When CaNi2Si (P63/mmc) is calculated with r2SCAN, the imaginary part of the interband dielectric function at 0.5 eV is 21, the imaginary part of the interband dielectric function at 0.75 eV is 8.2, the imaginary part of the interband dielectric function at 1 eV is 5.7, the imaginary part of the interband dielectric function at 1.25 eV is 10, the imaginary part of the interband dielectric function at 1.5 eV is 14 and the imaginary part of the interband dielectric function at 2 eV is 9.3.